First-principles data

crystal & system & theory & remark & avg. energy of the Sc d level in the CB (vs. VBM) [eV] & E$_{min}$ − E$_{VBM}$ for the Sc d level in the conduction band [eV] & upper edge of the scandium d resonance in the conduction band with respect to the valence-band maximum [eV] & electron filling of the scandium d level resonant with the conduction band [%] & Sc-projected weight of the Sc d resonance in the conduction band [%] \\
\hline
scandium-doped P6₃mc ZnO with 1.39% substitution on the zinc sublattice (5.9×10²⁰ dopant atoms/cm³) & non-SOC calculation, ordered array of neutral impurities, host at its undoped r2SCAN lattice constants & TASK on r²SCAN geometries & not checked against measurements & 5.24 & 5.14 & 5.27 & 0.0 & 80 \\